{"formula": "oxygen interstitial close to the amorphous La₂O₃/amorphous SiO₂ interface", "case": "4.4 Å from interface 1 in the amorphous La₂O₃ layer, with 2 La and 1 Si nearest neighbors at charge +2 versus 2 La and 1 Si at charge -2", "xc": "r2SCAN", "remark": "one site in one model; the defect moves or rebonds away from this site; its depth differs with its charge; the same calculation in HSE06 missed its lab check", "(+2/0) charge transition level above the a-La₂O₃ VBM [eV]": 0.55}
{"formula": "oxygen vacancy near the a-La₂O₃/a-HfO₂ interface", "case": "2.2 Å from interface 2 in a-HfO₂, coordinated by 4 Hf", "xc": "r2SCAN", "remark": "one site in one model; the glass itself may hold the carrier; the defect moves or rebonds away from this site; not converged with the cell's size; a lower structure may be missing; the same calculation in HSE06 missed its lab check", "(+2/0) charge transition level above the a-La₂O₃ VBM [eV]": 2.88}